1. hexagonal Al2Cu3Y in P6/mmm, neutral Al antisite on the Cu site (Al(Cu)), pure-element reservoirs, 54-atom supercell: rMS-RPBEl (remark: doubtful: it includes the strain energy of another functional's geometry) energy of formation 0.0 eV
2. In4AsSb3 in P-1, neutral In-on-Sb antisite (site 2 of 2), 32-atom cell, from the pure elements: SevenNet-l3i5 (machine-learned potential) (remark: doubtful) energy of formation -0.4 eV
3. rhombohedral AlGa8Pd6 in R-3, neutral Ga-site vacancy (V(Ga)) (6-fold site), pure-element reservoirs, 30-atom supercell: DFT-PBEsol energy of formation 1.4 eV
4. Ti3Cu2O in P4132, neutral Ti vacancy, 24-atom cell, from the pure elements: DFT-r2SCAN energy of formation 1.6 eV
5. tetragonal Al2Mn2LaC in P4/mmm, neutral Al antisite on the Mn site (Al(Mn)), pure-element reservoirs, 24-atom supercell: SCAN+rVV10 (remark: doubtful: it includes the strain energy of another functional's geometry) energy of formation 0.7 eV
6. rhombohedral Pb2IrNaO6 in R3, neutral H in an interstitial position (H(i)), pure-element reservoirs, 40-atom supercell: PET-OMat-S (machine-learned potential) energy of formation -0.8 eV
7. CsRb2BiF6 in R3, neutral H interstitial, 40-atom cell, from the pure elements: DFT-r2SCAN (remark: doubtful: it includes the strain energy of another functional's geometry) energy of formation 2.1 eV
8. monoclinic Nb7TaAs3P5 in C2, neutral As-site vacancy (V(As)) (next to 6 Nb), pure-element reservoirs, 32-atom supercell: optB88-vdW (remark: doubtful: it includes the strain energy of another functional's geometry) energy of formation 3.5 eV